We ran r2SCAN, for the best-conducting or the mean polarisation on hexagonal SrMg3Ag2 (space group P6/mmm, No. 191) and found that its lowest plasmon energy for the most conductive or the average polarisation is 9.12 eV. We ran r²SCAN on monoclinic MnSiP5 (space group Cm, No. 8) and found that its static ε_r is 21.9. We ran Boltzmann equation in r2SCAN, with Li's mass set to 63.5 on tetragonal Li3TaTe4 (space group I-42m, No. 121) (temperature: 300, mass of: Li, mass: 63.5) and found that its average lattice thermal conductivity at 300 K (BTE, r2SCAN) with the atomic mass of one element changed is 0.76 W/m·K, its lattice thermal conductivity along the most conductive direction at 300 K (BTE, r2SCAN, atomic mass of one element changed) is 0.80 W/m·K, its κ_lat along the lowest-conductivity axis (T = 300 K, BTE, r²SCAN, mass of one atomic species changed) is 0.68 W/m·K, its lattice thermal conductivity anisotropy κ_max/κ_min at 300 K with one element's mass changed (BTE, r2SCAN) is 1.17, its direction-averaged κ_L at 300 K without isotope scattering (r2SCAN phonon BTE, modified atomic mass for one element) is 0.77 W/m·K and its mean relative phonon linewidth at 300 K (BTE, r2SCAN, one element's mass changed) is 4.02 %. When monoclinic ordered Ga1.5Al1.5O4 (space group Cm, No. 8) is calculated with r²SCAN, the shear elastic modulus is 62 GPa. We ran r²SCAN on Zn2SnP2Te (space group I-4m2) and found that its ρ_calc is 4.98 g/cc, its E_hull (compound itself excluded from the hull) is 17 meV per atom and its atomization energy per atom is 2.90 eV atom⁻¹. We ran r2SCAN+rVV10 on orthorhombic WMoTeSe3 (space group Pmn2_1, No. 31) and found that its shear elastic modulus is 34 GPa and its Young's modulus is 83 GPa. When Tl3GeTe3 (space group R-3) (temperature: 300) is calculated with derived from AMSET without the carriers' screening of phonons (r2SCAN's bands fitted to HSE06's, with spin-orbit coupling), and from the phonons' Boltzmann equation (r2SCAN+rVV10), the peak p-type ZT at 600 K with the lattice thermal conductivity scaled from 300 K is 1.65. We ran r2SCAN+rVV10 on cubic Sr3NdGe4O12 (space group Im-3m, No. 229) and found that its lowest principal plasma energy is 3.44 eV, its principal plasma energy ratio ħω_p,mid/ħω_p,max is 1, its flat-surface solar absorptance is 59 %, its light transmittance τ_v of a layer of thickness 10 nm under daylight illumination is 98 %, its −ε_1/ε_2 at 633 nm is 0.00 and its reflectivity at 633 nm is 0.00 %. We ran r²SCAN on cubic Ca2Pd6C (space group Fm-3m, No. 225) and found that its ρ_calc is 8.57 g/cc, its E_hull (compound itself excluded from the hull) is 30 meV per atom, its atomization energy per atom is 4.52 eV atom⁻¹ and its density of states at the Fermi level is 0.19 per eV per atom. We ran r²SCAN on K2TlP7 (space group Cc) and found that its r2SCAN electronic dielectric constant is 5.98. When the (0001) face of rosiaite-type calcium metaantimonate is calculated with r²SCAN, the surface energy γ is 0.92 J m⁻². When CaAl2 (space group P6/mmm) is calculated with r²SCAN, the principal plasma energy ratio ħω_p,mid/ħω_p,max is 0.73, the flat-surface solar absorptance is 39 %, the −ε_1/ε_2 at 1064 nm is 1.09, the reflectivity at 1064 nm is 53 % and the polarised reflectance contrast ΔR at 1064 nm is 59 points.